DFT results

C₁₆H₁₅FN₂O₄ (P1̄, No. 2) | r2SCAN+rVV10 shifted to the HSE06 gap | long-wavelength index of refraction 1.69 | high-frequency dielectric constant 2.84 | 589 nm refractive index 1.72 | birefringence in the long-wavelength limit 0.174 | birefringence (λ = 589 nm) 0.210 | νd 24